{"formula": "Ta3VW2", "sg": "P4/mmm", "xc": "PET-OMat-S (machine-learned potential)", "mean atomic volume [A^3/atom]": 17}
{"formula": "CdHg4S5", "sg": "Cm", "xc": "r2SCAN", "mean atomic volume [A^3/atom]": 26}
{"formula": "BiOS2Sb", "sg": "Cm", "xc": "SevenNet-0 (machine-learned potential)", "mean atomic volume [A^3/atom]": 24}
{"formula": "F6RuTl", "sg": "R-3m", "xc": "PBEsol+DMFT", "computed bandgap [eV]": 1.2}
{"formula": "BaF6MgPb", "sg": "Cmcm", "xc": "SevenNet-0 (machine-learned potential)", "mean atomic volume [A^3/atom]": 15}
{"formula": "(100) CoRhTaZn surface", "sg": "I-4m2", "case": "8.0 Å slab", "xc": "HSE12+SOC", "density of states within about 0.2 eV of the Fermi energy [states/eV per atom]": 0.309}
{"formula": "Mn2Pd3", "sg": "I4/mmm", "xc": "BLYP", "remark": "not the ground state; doubtful: it includes the strain energy of another functional's geometry", "formation energy [eV atom⁻¹]": -0.3}
{"formula": "S", "sg": "P3221", "case": "Pb substituting for S, 1 in 54", "xc": "r2SCAN", "computed largest gap near EF [eV]": 2.079, "computed energy gap between occupied and unoccupied states [eV]": 2.079, "observed": "undoped S (Fddd): band gap 2.65 eV (298 K)"}
{"formula": "AlNbO4", "sg": "I4_1md", "xc": "HSE06", "mean atomic volume [A^3/atom]": 10}
{"formula": "(110) CaGeLi2 surface", "sg": "Fm-3m", "case": "13.9 Å slab", "xc": "r2SCAN", "density of states within about 0.2 eV of the Fermi energy [states/eV per atom]": 0.073}
{"formula": "(110) PdPtTe4 surface", "sg": "C2/m", "case": "7.9 Å slab", "xc": "r2SCAN+D3(BJ)", "vacuum work function [eV]": 4.8}
{"formula": "La2Rh3Zn", "sg": "R-3m", "case": "point defect V_{Rh}^0, 24-atom supercell", "xc": "optPBE-vdW", "density of states within about 0.4 eV of the Fermi energy [states/eV per atom]": 0.535}